threefold-coordinated Si atom bonded to two N and one O, close to the Si4O5N2/Si(001) interface, 4.1 Å into the amorphous Si4O5N2 from interface 1, total charge 0, reaction: Si-H + HF → Si-F + H2 by r2SCAN meta-GGA (remark: one path at one site in one model; an end point may not be fully relaxed; the products have a lower arrangement; not checked against measurements) -> reaction energy (final less initial state) -0.84 eV
near-interfacial V_O in an amorphous SiO2/InGaZnO4 bilayer, both layers amorphous, 0.8 Å into the amorphous InGaZnO4 from interface 1, total charge 0, reaction: among the atoms of the O vacancy + H2, a step that breaks Ga-H, In-O, In-O, In-Si and O-H and forms Ga-H, In-O, In-O and Si-H by RPBE (remark: one path at one site in one model; not checked against measurements) -> reaction energy (final less initial state) -0.11 eV